Task: estimate the r2SCAN+rVV10 result for rock-salt SrSe (space group Fm-3m).
Answer: E_f -2.39 eV atom⁻¹
In the lab, it shows a formation enthalpy of -406 kJ/mol (298.15 K).